Computed values

According to ωB97M-V//ωB97X-D3(BJ), the gas-phase dissociation PH(OMe) → PH + OCH3 (remark: not checked against measurements) has an energy required to break the bond at T = 0 K of 3.37 eV.

According to ωB97M-V//ωB97X-D3(BJ), the splitting of a free WF5(NH2) molecule into neutral WF4(NH2) and F fragments (remark: not checked against measurements) has an energy required to break the bond at T = 0 K of 4.27 eV.

At the r2SCAN-D4//ωB97X-D3(BJ) level, the gas-phase dissociation HNsBu2 → NsBu2 + H (parent molecule: di-sec-butylamine) (remark: not checked against measurements) shows an energy required to break the bond at T = 0 K of 3.66 eV.

According to ωB97M-V//ωB97X-D3(BJ), the gas-phase dissociation WO2Me2 → W(O)Me2 + O (remark: not checked against measurements; a ground state's spin is unsure) has an energy required to break the bond at T = 0 K of 7.55 eV.

At the B2GP-PLYP-D3(BJ)//ωB97X-D3(BJ) level, the reaction Zn(O2CH)2(g) → Zn(O2CH)(g) + O2CH(g) (remark: not checked against measurements) shows an energy required to break the bond at T = 0 K of 4.62 eV.

At the B2GP-PLYP-D3(BJ)//ωB97X-D3(BJ) level, the splitting of a free TaCl5(PH3) molecule into neutral TaCl4(PH3) and Cl fragments (remark: not checked against measurements) shows an energy required to break the bond at T = 0 K of 3.76 eV.

According to B2GP-PLYP-D3(BJ)//ωB97X-D3(BJ), the gas-phase dissociation Rh(acac)(CO) → Rh(CO) + acac (acac: acetylacetonato) (remark: not checked against measurements) has an energy required to break the bond at T = 0 K of 3.50 eV.

At the ωB97M-V//ωB97X-D3(BJ) level, the gas-phase dissociation MoCl4(NEtMe) → MoCl4 + NEtMe (remark: not checked against measurements) shows an energy required to break the bond at T = 0 K of 1.71 eV.

According to r2SCAN-D4//ωB97X-D3(BJ), the splitting of a free BClBr molecule into neutral BBr and Cl fragments (remark: not checked against measurements) has an energy required to break the bond at T = 0 K of 3.97 eV.

At the CCSD(T)//ωB97X-D3(BJ) level, the splitting of a free HCOF molecule into neutral CHF and O fragments (remark: not checked against measurements) shows an energy required to break the bond at T = 0 K of 7.91 eV.

According to r2SCAN-D4//ωB97X-D3(BJ), the gas-phase dissociation RuCpH(CO) → RuCp(CO) + H (remark: not checked against measurements) has an energy required to break the bond at T = 0 K of 2.98 eV.

According to r2SCAN-D4//ωB97X-D3(BJ), the gas-phase dissociation Pd(allyl)(OH) → Pd(allyl) + OH (remark: not checked against measurements) has an energy required to break the bond at T = 0 K of 3.59 eV.

At the PBE0-D3(BJ)//ωB97X-D3(BJ) level, the splitting of a free GaOBr molecule into neutral GaO and Br fragments (remark: not checked against measurements) shows an energy required to break the bond at T = 0 K of 3.12 eV.

At the r2SCAN-D4//ωB97X-D3(BJ) level, the gas-phase dissociation GeCl(NH2) → GeCl + NH2 (remark: not checked against measurements) shows an energy required to break the bond at T = 0 K of 3.65 eV.

According to ωB97M-V//ωB97X-D3(BJ), the splitting of a free SnHI molecule into neutral SnI and H fragments (remark: not checked against measurements) has an energy required to break the bond at T = 0 K of 2.47 eV.

According to B2GP-PLYP-D3(BJ)//ωB97X-D3(BJ), the reaction SbH2(NH2)(g) → SbH2(g) + NH2(g) (remark: not checked against measurements) has an energy required to break the bond at T = 0 K of 2.51 eV.

According to r2SCAN-D4//ωB97X-D3(BJ), the gas-phase dissociation InH(NMe2) → In(NMe2) + H (remark: not checked against measurements) has an energy required to break the bond at T = 0 K of 1.19 eV.

At the B2GP-PLYP-D3(BJ)//ωB97X-D3(BJ) level, the gas-phase dissociation BF2Cl → BFCl + F (remark: not checked against measurements) shows an energy required to break the bond at T = 0 K of 7.16 eV.

At the r2SCAN-D4//ωB97X-D3(BJ) level, the splitting of a free CH2F2 molecule into neutral CH2F and F fragments (remark: not checked against measurements) shows an energy required to break the bond at T = 0 K of 4.93 eV.

At the ωB97M-V//ωB97X-D3(BJ) level, the reaction Hf(SH)2(g) → Hf(SH)(g) + SH(g) (remark: not checked against measurements) shows an energy required to break the bond at T = 0 K of 4.08 eV.

At the ωB97M-V//ωB97X-D3(BJ) level, the gas-phase dissociation HfH(NMe2)2 → Hf(NMe2)2 + H (remark: not checked against measurements) shows an energy required to break the bond at T = 0 K of 2.94 eV.

At the r2SCAN-D4//ωB97X-D3(BJ) level, the gas-phase dissociation HfCp2Me2 → HfCp2Me + CH3 (remark: not checked against measurements) shows an energy required to break the bond at T = 0 K of 2.68 eV.

According to r2SCAN-D4//ωB97X-D3(BJ), the splitting of a free IrClBr2 molecule into neutral IrBr2 and Cl fragments (remark: not checked against measurements) has an energy required to break the bond at T = 0 K of 2.80 eV.

According to r2SCAN-D4//ωB97X-D3(BJ), the splitting of a free GeHCl molecule into neutral GeCl and H fragments (remark: not checked against measurements) has an energy required to break the bond at T = 0 K of 2.71 eV.